Simulation summary

At the optB88-vdW//rev-vdW-DF2 level, the reaction SiBrCl2* → SiCl2* + Br* on Si-terminated tetragonal WSi2(112) (remark: not checked against measurements) shows a Δ<sub>r</sub>E for separately adsorbed species of -0.37 eV. At the HSE06-D3(BJ)//r2SCAN+rVV10 level, the reaction O-H* + O-W(NtBu)2(NMe2)* → (O)2W(NtBu)2* + HNMe2 (later ligand exchange; following O-H* + W(NtBu)2(NMe2)2 → O-W(NtBu)2(NMe2)* + HNMe2; the grafted W is bonded to one O and one OH of the surface) on amorphous InGaZnO<sub>4</sub> surface bearing 6.9 OH groups per nm² (1.16 nm² supercell) (remark: not checked against measurements; one patch of a glass that a learned potential made) shows a reaction energy including product desorption of 0.17 eV and a reaction energy to the adsorbed products, before desorption of 0.71 eV. At the r2SCAN+rVV10 level, the reaction PH2* → PH* + H* (decomposition of an adsorbed fragment; the group's H moves to a surface Ge atom that is two bonds from its site, and its P atom bonds to a surface Ge atom that is two bonds from its site) at the two atoms of one dimer (Ge-PH2 and Ge-H) on otherwise bare Si(001)-2×1 with a single-atomic-layer Ge termination (2.36 nm² supercell) (remark: not checked against measurements; a state with two lone dangling bonds may have a lower, spin-polarized form) shows a ΔE<sub>rxn</sub> of 0.35 eV. At the optB88-vdW//r2SCAN+rVV10 level, the reaction [CHO2]* + Hf(NMe2)4 → NMe2* + [CHO2]Hf(NMe2)3* (Hf(NMe2)4 = tetrakis(dimethylamido)hafnium) at a full inhibitor layer of HCOOH (bound by HCOOH → CHO2* + ½ H2; 7.6 per nm²) on clean (0001) facet of Ru (surface cell area 1.57 nm²) (remark: not checked against measurements; includes a rearrangement of the surface) shows an energy of the adsorbed products relative to the separated reactants of -0.53 eV.